Computed values

Calculations on Cu5Pt in Cmmm (+1% [001] uniaxial strain) with r2SCAN yield a lattice constant a of 3.683 Å, a lattice constant b of 10.73 Å, a lattice constant c of 3.711 Å, a density of 11.61 g/cm³, a mean distance to the nearest neighbour of 2.540 Å and a shortest distance from Pt to its first shell of neighbours of 2.599 Å.
Calculations on CuAl2-type NiTa2 with PBEsol yield a resistivity times mean free path, ρλ (along c) of 8.127 10⁻¹⁶ Ω m².